{"formula": "interstitial H near the interface of nitrided SiO2 on 4H-SiC(11-20)", "case": "3.7 Å into the 4H-SiC from interface 1, bonded to 1 C + 1 Si at charge +1, bonded to 3 Si at charge -1", "xc": "HSE06", "remark": "one site in one model; this method missed its lab check", "transition level above valence band of 4H-SiC (+1/-1) [eV]": 1.87, "transition level below conduction band of 4H-SiC (+1/-1) [eV]": 1.26, "transition level above valence band of amorphous SiO2 (+1/-1) [eV]": 4.41, "transition level below conduction band of amorphous SiO2 (+1/-1) [eV]": 3.06}